Simulation summary

Crystal & Space group & Case & measured & Method & Remark & Result \\
\hline
zinc-blende CdSe & F-43m & +3% uniaxial strain along [001], other dimensions held & unstrained CdSe (zincblende, F-43m): zone-centre TO phonon = 169 cm⁻¹ (300 K) & bond-order (force field) & without LO-TO splitting & highest Γ-point phonon frequency 219 cm⁻¹ \\
InN5Sc4 & R-3m, rhombohedral & +1% axial strain in the [11-20] direction & - & DFT (LDA) & - & c lattice constant 38.44 Å; theoretical density 5.380 g/cm3; nearest-neighbor distance averaged over all atoms 2.221 Å; minimum distance from Sc to its nearest neighbors 2.202 Å; longest Sc–neighbour distance in the first coordination sphere 2.246 Å; average transverse strain -0.208 % \\
Mo2W3 & C2/m, monoclinic & biaxially strained by +1.6% in the (001) plane & - & DFT (r2SCAN) & - & a-axis lattice constant 10.17 Å; unit-cell parameter b 3.215 Å; c lattice constant 7.110 Å; theoretical density 15.26 g/cm3; nearest-neighbor distance averaged over all atoms 2.741 Å; minimum distance from W to its nearest neighbors 2.740 Å \\
Pb2S3SeZn2 & P3m1, trigonal & - & - & PET-OMat-S (machine-learned potential) & - & average volume per atom 27.9 Å3/atom \\
Hf2Zr3O10 & I4/mmm & - & - & DFT (r2SCAN) & - & electron effective mass m* 0.97 m_e \\
MgPt2 & Fd-3m, cubic & - & - & DFT (PBE) & doubtful & density of states N(E) averaged over approximately E_F ± 0.2 eV 0.696 states/eV per atom \\
GeS4Sb2 & I-4m2, tetragonal & - & - & DFT (LDA) & doubtful: it includes the strain energy of another functional's geometry & ΔH_f -0.29 eV/atom \\
barium dioxide & Pnma, orthorhombic & - & - & SCAN & - & computed bandgap energy 4.12 eV \\
GaAl3O6 & R-3 & - & - & PBEsol+D3(BJ) & doubtful: it includes the strain energy of another functional's geometry & ΔH_f -2.82 eV/atom \\
silicon monophosphide & - & two-dimensional crystal, -1% equibiaxial in-plane strain & - & DFT (PBEsol) & - & computed smallest direct gap 1.814 eV \\
GeSiO4 & Cmmm & +1.5% biaxial strain in the (001) plane & - & PBE+D3 & - & energy relative to the unstrained structure 4.659 meV atom⁻¹; average in-plane stress (tensile positive) 5.403 GPa \\
GeO8Si2Zr & C2/m, monoclinic & at 2 GPa & - & DFT (r2SCAN) & - & harmonic mean of the directional hole effective masses 1.501 m_e \\